DFT results

With DFT-LDA, we obtain for CNTi2 (space group #166) (ε_biax = +0.75% in the (0001) plane) a mean atomic volume of 9.5 Å^3/atom.
With MACE-MPA-0 (machine-learned potential), we obtain for HfPd (space group #221) a mean atomic volume of 18.4 Å^3/atom.
Calculations on AgAl2Co (space group #123) (AFM, alternating (100) planes) with DFT (PBEsol) yield a mean atomic volume of 13.7 Å^3/atom.
Calculations on Mn6O (space group #162) (uniaxially strained by +0.5% along [0001]) with r2SCAN meta-GGA yield a mean atomic volume of 9.9 Å^3/atom.
With DFT (PBEsol), we obtain for Ge2Ni2Pd3SiV (space group #6) (ε_biax = +2.4% in the (001) plane) a mean atomic volume of 13.6 Å^3/atom.
With MACE-MPA-0 (machine-learned potential), we obtain for S2Sc2Se (space group #119) (at 3 GPa) a mean atomic volume of 23.3 Å^3/atom.
With PBE+D3(BJ), we obtain for Cu2IP (space group #187) (at 6 GPa) a mean atomic volume of 20.0 Å^3/atom.
Calculations on Ge2Te5Y2 (space group #156) (ordering with P3m1 symmetry, 43% of pairs unlike) with rVV10 yield a mean atomic volume of 32.6 Å^3/atom.